With GGA-PBEsol, we obtain for Sc1 Sn1 Te1 in P4/nmm, #129 (+1% biaxial strain parallel to (001)) a volume of 24.5 Å³ per atom.
With r²SCAN, we obtain for HfPd5 in Cmmm a volume of 15.6 Å³ per atom.